DFT results

1. Ru in Fm-3m, in tension along [110], other stresses relaxed: r2SCAN (remark: past the first instability in r2SCAN) shortest Ru-Ru distance (among the unstrained crystal's neighbours, at the highest stress) 2.66 Å, longest Ru-Ru distance (among the unstrained crystal's neighbours, at the highest stress) 3.08 Å